compound  space group  case  functional  formation energy [eV/atom]
NaInS2  I-42d, #122  -  DFT (r2SCAN)  -1.07
Cu2ZnSiTe2S2  Fmm2, #42  -  DFT (r2SCAN)  -0.39
Mg2ZnTe3  Cc, #9  -  r²SCANh  -0.93
BaIn2Te4  I422  -  r²SCAN+rVV10  -0.95
NaBi5O8  P-1, #2  -  hybrid DFT (HSE06)  -1.17
Li2Mg2Cu  R-3m, #166  -  DFT (LDA)  -0.08
Ra2Y2O5  Pbam  -  DFT (r2SCAN)  -3.27
TiGaSi  Cmcm, #63  -  DFT (r2SCAN)  -0.51
TiNi6Zn5  P2/m, #10  -  DFT (r2SCAN)  -0.30
BeSiP2  I-42d, #122  -  hybrid DFT (HSE06)  -0.46
Pb2ZrTiO6  I4mm  -  r²SCANh  -2.62
Bi15Sc16RuO48  R3, #146  -  DFT (r2SCAN)  -2.50
Co3B (tricobalt boride)  Pnma, #62  -  DFT (r2SCAN)  -0.11
Li4OCl2  I4/mmm  -  DFT (r2SCAN)  -2.02
ordered Cu2Hg0.6Zn0.4GeS4  C2, #5  -  DFT (r2SCAN)  -0.45
Y4Hf4ON7  R3m, #160  NSP calculation  DFT (r2SCAN)  -2.08